When the reaction Ru(dmbd)(CO)3* → Ru(CO)3* + dmbd* on Ru(0001) precovered with 3.8 CO per nm² (1.59 nm² cell, dmbd: 2,3-dimethylbutadiene) is calculated with harmonic transition-state theory on RPBE//rev-vdW-DF2 (remark: a ligand is bound by another atom than usual; an adsorbed state may be short-lived; the barrier may be far too high, as the top wasn't joined to the reactant; no saddle, as the path falls straight to the products; may be too fast, as any rise to the separated fragments isn't counted), the decadic logarithm of the forward rate coefficient in s⁻¹ at 200 °C is 5.3, the decadic logarithm of the forward rate coefficient in s⁻¹ at 300 °C is 6.8 and the decadic logarithm of the forward rate coefficient in s⁻¹ at 400 °C is 7.8.
When decohesion between adjacent (100) planes in BeSe (space group F-43m, no. 216) (split across an interplanar gap of 1.29 Å, exposing selenium on one face and beryllium on the opposite face) is calculated with DFT (r2SCAN) (remark: not checked against measurements), the critical cleavage stress σ_c for rigid separation is 33.2 GPa and the opening displacement at peak traction is 0.9 Å.
We ran harmonic transition-state theory on RPBE//rev-vdW-DF2 on the reaction Ir(acac)(CO)2* → Ir(CO)2* + acac* on Ir(211) precovered with 7.7 O per nm² (1.82 nm² cell, acac: acetylacetonate) (remark: an adsorbed state may be short-lived; it may split as it lands; may be too fast, as any rise to the separated fragments isn't counted; the reactant is unbound in this method, so this means little) and found that its decadic logarithm of the forward rate coefficient in s⁻¹ at 200 °C is 7.6, its decadic logarithm of the forward rate coefficient in s⁻¹ at 300 °C is 8.6 and its decadic logarithm of the forward rate coefficient in s⁻¹ at 400 °C is 9.4.
When the C_i–Sc_Si center in 4H-SiC (space group P63mc, no. 186) (4H polytype, charge 0, spin 1/2, on the quasi-cubic site of Si, about Cs symmetry, nucleus: C with 4 Si at 1.87 to 1.89 Å, 3.01 Å from the atom with the most spin, mean of 2 alike) is calculated with r2SCAN on HSE06 geometries (remark: in a test radical the isotropic part was over 25% off the all-electron value), the isotropic ¹³C hyperfine coupling constant is 16.6 MHz and the axial component b of the carbon-13 hyperfine tensor (A∥ = a + 2b) is 2.09 MHz.
When an O atom (bonded to 3 In and 1 Zn; 2.85 Å from the defect) at an O vacancy holding two H (charge +2; as one H on metal and a hydroxyl; the missing O was bonded to 2 In and 2 Zn; nearest metals Zn at 2.2 Å, In at 2.2 Å, Zn at 2.3 Å, In at 2.6 Å and In at 2.9 Å) in amorphous indium zinc oxide with an atomic In:Zn ratio of 2:1 is calculated with DFT (r2SCAN) (remark: not checked against measurements; a learned potential made the glass; includes a lasting rearrangement of the glass; without the cell's charged background, about 0.2 eV higher per unit of positive charge; with the core hole its sign may differ), the O 1s binding energy shift in the initial-state approximation, relative to the O mean in the pristine film is 0.20 eV and the initial-state O 1s core-level binding energy shift relative to the same atom in the defect-free structure is 0.14 eV.
We ran RPBE on Ag3Sn (space group Pmmn, no. 59) (D0a with b < c < a, tensile loading in the [001] direction, remaining five stress components at zero) (remark: the same calculation in r2SCAN missed its lab check; in r2SCAN an instability sets in before the peak) and found that its ideal tensile strength σ_ideal at the first Cauchy stress maximum is 3.85 GPa.
We ran hybrid DFT (HSE06) on the Vac_Ga–As_Ga center in GaAs (charge 0, spin 1/2, about C1 symmetry, nucleus: As with 3 Ga at 2.43 to 2.46 Å, with the most spin) (remark: probably depends on the cell's size; rough, as it's sensitive to the k-mesh) and found that its C_Q(⁷⁵As) is 91.2 MHz and its asymmetry parameter of the electric-field-gradient (EFG) tensor is 0.14.
We ran ωB97M-V/SMD//B3LYP-D4 on Si–Ge bond oxidation by aqueous H2O2/NH3 in the SiH(GeH3)(OH)-GeH3 cluster model of SiGe (stepwise oxidation by 1 molar preassociated etchant with 3 added explicit waters) (remark: this method missed its lab check; ωB97M-V's barriers for Ge and SiGe are far above those from measured etch rates) and found that its Gibbs energy of activation at 25 °C taken as the largest increase from the reactants or any preceding minimum is 47.1 kJ mol⁻¹ and its log10 of the pseudo-first-order Eyring rate constant per bond in s⁻¹ at 25 °C and 1 mol/L preassociated etchant is 4.5.
When IrCl on Al/Ir-terminated IrAl(110) with 3.9 preadsorbed I atoms/nm² (in-plane cell area 1.02 nm²) is calculated with RPBE//rev-vdW-DF2 (remark: the same calculation in rev-vdW-DF2 missed its lab check on clean surfaces), the E_f [reference phases: Ir(s), HCl(g), H2(g)] is 0.96 eV and the shift in adsorption energy vs. the clean surface (positive if weaker) is 0.75 eV.
When the reaction AlH(CH3)2* → Al(CH3)2* + H* on Al-terminated Ni2Al3(10-11) is calculated with harmonic transition-state theory on optB88-vdW//rev-vdW-DF2 (remark: the same calculation in rev-vdW-DF2 missed its lab check on barriers), the decadic logarithm of the forward rate coefficient in s⁻¹ at 200 °C is 5.6, the decadic logarithm of the forward rate coefficient in s⁻¹ at 300 °C is 6.7, the decadic logarithm of the forward rate coefficient in s⁻¹ at 400 °C is 7.5, the base-10 logarithm of the per-site reverse rate constant in s⁻¹ at 300 °C and unit coverages is 8.1 and the log10 of the fraction of gas-phase collisions with the surface that lead to reaction at 300 °C is 0.0.
When a near-interface O vacancy with both H and F added, for a-Al2O3 on a-SiO2 (1.2 Å into the a-Al2O3 from interface 1) is calculated with hybrid DFT (HSE06) (remark: one site in one model), the net spin polarization N↑ − N↓ in charge state 0 is 0.00 μB.
When P_Pt at the (111) intrinsic stacking fault in Pt (space group Fm-3m, no. 225) is calculated with PBEsol on r2SCAN geometries (remark: not checked against measurements; a lower structure may be missing), the E_seg at the site nearest the fault plane, negative for binding is -0.169 eV.
We ran DFT (r2SCAN) on an O vacancy in amorphous In-W oxide (In:W = 5:1) (remark: a learned potential made the glass; not checked against measurements; the RPA puts such levels lower in energy; single trapped electrons weren't searched, and may be lower in hybrids; leaves out sites that trap nothing; at some sites another trap is over 1 eV lower) and found that its standard deviation over sites of the Fermi level at which charge states +2 and 0 have equal formation energy is 0.47 eV, its std. dev. of ε(+2/0) across sites, each charge state taken after any hop to lower energy is 0.46 eV and its SD over sites of the +2/0 charge transition level, without a site change between charge states is 0.46 eV.
When H3PO4-mediated Ge–Si bond hydrolysis in GeH(SiH3)(OH)–SiH3 (SiGe cluster model) in water (3 extra explicit H2O, [etchant] = 1 M, direct route, no adduct) is calculated with r2SCAN-D4/SMD//B3LYP-D4 (remark: this method missed its lab check; ωB97M-V's barriers for Ge and SiGe are far above those from measured etch rates), the Gibbs energy of activation at 25 °C taken as the largest increase from the reactants or any preceding minimum is 161.4 kJ mol⁻¹ and the log10(k_Eyring/s⁻¹) per bond at 25 °C with 1 mol/L etchant is -15.5.
We ran r2SCAN+rVV10 on a single Na adatom on clean Ge(100)-p(2×2) with buckled dimers (remark: may depend on the cell and k-mesh) and found that its minimum adatom–Ge distance at the TS of the lowest-barrier hop is 3.04 Å, its perpendicular height at the transition state for the most favourable hop, referenced to the clean surface's highest atom is 0.48 Å, its Bader charge at the transition state of the lowest-barrier hop is 0.88 e and its magnitude of the adatom's Hirshfeld magnetic moment (spin only) at the easiest hop's transition state is 0.00 μB.
When an In atom (bonded to 6 O and 1 H; to 6 O without the defect; 2.24 Å from the defect) at interstitial H (charge -1; as H on metal; nearest metals In at 1.8 Å, In at 2.2 Å, In at 2.8 Å, In at 3.0 Å and In at 3.3 Å) in amorphous indium zinc oxide with an atomic In:Zn ratio of 5:1 is calculated with HSE06 on r2SCAN geometries (remark: such values missed their lab check, which had only other elements; a learned potential made the glass; the structure isn't a minimum in HSE06; usually not the lowest form at this charge), the ¹¹⁵In quadrupolar coupling constant C_Q is -274 MHz.
We ran DFT (r2SCAN) on the point defect Ir_Zr in baddeleyite (ZrO2) (total magnetic moment 3 μB for q = +2 and 2 μB for q = +1) (remark: the spin is unsure; such energies were too low in their lab check) and found that its vertical photoluminescence energy for electron capture at charge +2 is 2.77 eV.
When AlCl* on Al/Cu-terminated η2-CuAl(001), Miller indices in the b < c < a setting is calculated with rev-vdW-DF2, the shortest Al-Al bond length at the adsorbate/surface interface is 2.56 Å, the closest Al(ads)–Cu(surf) contact is 2.81 Å, the closest Cl(ads)–Al(surf) contact is 2.38 Å and the Al–Cl bond distance in the adsorbate is 2.36 Å.
We ran r2SCAN+rVV10//rev-vdW-DF2 on the dissociation step *RhCl(CO)2 → *RhCl(CO) + *CO on Si/Rh(211) with 3.7 Si atoms per nm² already on the surface (in-plane cell area 1.07 nm²) (remark: the same calculation in rev-vdW-DF2 missed its lab check on clean surfaces' barriers; the slab's lower magnetic state isn't used) and found that its E_TS − E(gas-phase reactant) is -5.05 eV.
When an N atom (in C2H6N; bonded to 2 C, and to 2 Mo of the surface) of reacted Ta(NMe2)5 (split into C8H24N4Ta (on Mo) and C2H6N (on Mo)) on clean Mo(110) (at a coverage of 0.89/nm²) is calculated with PBEsol ΔSCF on r2SCAN+rVV10 geometries (remark: not checked against measurements; other products may be lower), the core-level N 1s binding-energy shift (relative to N bonded to 2 C and Ta in gaseous Ta(NMe2)5, a mean over 5 such atoms, after adding the adsorbate-free surface's work function) is 0.37 eV.
When the reaction Al(CH3)* + 2 F* → Al vacancy + AlF2(CH3)(g) at a top Al atom (originally bonded to 3 F and 3 O) on surface-fluorinated α-Al2O3(0001), 10.2 F nm⁻² (on a reconstructed surface, cell area 1.37 nm²) is calculated with RPBE//r2SCAN+rVV10 (remark: not checked against measurements; a state may be metastable; the surface has many rebuilt forms, and lower ones may exist), the desorption energy (E_des) of the etch product is 2.70 eV.
We ran ωB97M-V/SMD//B3LYP-D4 on the second transition state in the aqueous cleavage of the Si-O bond of SiF3-OGa(OH)2(H2O) (a cluster model of a silicate of Ga) by OH⁻ (3 further explicit waters, etchant at 1 mol/L, associative path; at this point: H transfer) and found that its Si–O(leaving group) Wiberg bond index is 0.78, its IAO net charge q(Si) of the central atom is 1.99 e and its leaving O atom charge (IAO) is -1.03 e.
We ran hybrid DFT (HSE06) on the point defect Pt_La in bixbyite La2O3 (substitutional on Wyckoff site 24d with 6 oxygen atoms around it at a mean 2.45 Å, each species in equilibrium with its pure element) (remark: a hybrid suits this metal reservoir poorly; not checked against measurements) and found that its ΔE_f(q = -1) with the Fermi energy at the VBM is 11.24 eV and its ΔE_f(q = -3) with the Fermi energy at the VBM is 17.23 eV.
We ran PBEsol on rescaled r2SCAN geometries on one additional Cl atom incorporated in an amorphous Ir45Ta55 matrix (in one cell, at the most stable site, with nearby atoms Ta 2.47, Ta 2.53, Ta 2.55, Ir 2.65, Ta 2.70 Å away, without zero-point energy) (remark: not checked against measurements; a most stable site has a host atom moved to another place, and a lower one may have been missed; a learned potential made the glass) and found that its solution energy per atom at the most stable site relative to Cl2 gas is 0.74 eV.
We ran HISS on a substitutional fluorine impurity (F_O) in amorphous In-Ga-Zn-O of composition In:Ga:Zn = 2:1:2 (O site with d(O–Ga) = 1.82 Å and d(O–In) = 2.17, 2.27, 2.31 Å in the defect-free cell) (remark: a learned potential made the glass; not checked against measurements; one site in one model) and found that its Fermi level, counted upwards from the conduction band minimum, at which the ion takes two electrons and parts into a neutral O vacancy and a distant ion (charge +1) is 0.71 eV.
When Ta on Hf's site next to interstitial H in monoclinic HfO2 (space group P21/c) (charge -1, spin 1/2, about C1 symmetry, nucleus: H with 1 Ta at 1.79 Å and 1 Hf at 2.18 Å, part of the defect, 1.79 Å from the atom with the most spin) is calculated with hybrid DFT (HSE06), the A_iso(¹H) is -24.2 MHz, the electron–nuclear dipolar coupling A_dip of ¹H (A∥ = A_iso + 2A_dip) is 7.45 MHz, the ∫(ρ↑ − ρ↓) dV over the atom's Voronoi cell is 0.004 electrons and the l = 0 projected spin population in the atom's PAW sphere is -0.006 electrons.
We ran HSE06 ΔSCF on r2SCAN+rVV10 geometries on a C atom (in a molecule with no bond to the surface; bonded to 2 O and C) of intact adsorbed CF3COOH on α-cristobalite SiO2(101) with 2.4 OSiMe3 and 2.4 OH per nm² (coverage 0.61 per nm²) (remark: its lab check passed, but had no case like this; one of several forms of this termination; at best metastable, as a reacted form is lower; less sure, as electrons probably drifted into a level that the hole pulls down) and found that its E_B(C 1s) (adsorbate-free surface E_vac = 0, calibrated to one experimental line) is 295.22 eV.
When Y adatom on free-standing O-doped 1H-MoSe2 monolayer (one upper-face Se replaced by O) is calculated with RPBE on r2SCAN+rVV10 geometries (remark: not checked against measurements; assumes that the spin changes freely), the through-sheet diffusion barrier from the deepest site is 2.37 eV.
We ran DFT (r2SCAN) on V migration by the interstitial mechanism in zinc-blende GaP (space group F-43m) (path: the lowest for long-range travel, charge 0) (remark: not checked against measurements) and found that its lowest principal component of the activation elastic dipole tensor, transition state minus the orientation average of the ground state (positive if the crystal expands) is 1.7 eV, its middle principal value of the elastic dipole difference between the transition state and the orientational average of the ground state, positive for expansion is 6.5 eV and its largest principal value of the saddle-point elastic dipole tensor relative to the orientationally averaged ground-state dipole tensor (positive for lattice expansion) is 6.5 eV.
When Au on Ge's site in rutile GeO2 (space group P42/mnm) (in its lowest form at each charge) is calculated with hybrid DFT (HSE06) (remark: the supercell may bias an open shell's anisotropy; not checked against measurements), the lowest principal value of the force dipole tensor at defect charge q = -1, Fermi level at the top of the valence band (positive when it dilates the crystal) is 12.7 eV, the intermediate principal double-force moment of the defect (elastic dipole, positive = expansive), charge -1, Fermi level at the top of the valence band is 21.1 eV and the largest principal elastic dipole component, q = -1, Fermi level referenced to and set at the VBM (positive sign for lattice dilation) is 25.5 eV.
When a Si atom (bonded to 3 O at 1.63 to 1.64 Å and 1 Si at 2.37 Å; 1.4 Å from the defect's centre; 2.6 Å into the amorphous SiO2 from the interface at the Ga face (0001) of GaN) at an O vacancy (charge 0; 2.5 Å into the amorphous SiO2 from the interface at the Ga face (0001) of GaN) in a stack of SiO2/GaN (polar faces) is calculated with HSE06 ΔSCF (remark: atoms' shifts narrowly missed their lab check; one small model of the interface; the frozen core made Si's shifts 12% too large in test molecules), the Si 2p CLS vs. the same atom with the defect absent is -0.58 eV.
We ran r2SCAN+rVV10 on r2SCAN geometries on an Ni atom dissolved interstitially in amorphous La2Si2O7 (charge state +3, E_F at midgap, averaged over the lowest-energy site of each cell) (remark: not checked against measurements; a learned potential made the glass; the glass settled further in some cells) and found that its solution energy relative to bulk Ni is 2.89 eV and its insertion energy relative to an isolated Ni atom is -1.96 eV.